Crystal  Case  experiment  Functional  Remark  Surface energy per unit area [J m-2]
body-centered cubic Mo (001)  15.8 Å thick  Mo (Im-3m): mean surface energy = 1.96 J/m² (solid at melting point)  optB88-vdW  doubtful: it includes the strain energy of another functional's geometry  3.34